We ran r²SCAN+rVV10 on a single Ga adatom on Cu(100) and found that its distance to the nearest Cu atom (at the easiest hop's saddle) is 2.36 Å, its height above the clean surface's outermost atom (at the easiest hop's saddle) is 1.95 Å, its Bader charge (at the easiest hop's saddle) is 0.28 e and its magnitude of its Hirshfeld spin moment (at the easiest hop's saddle) is 0.00 μB.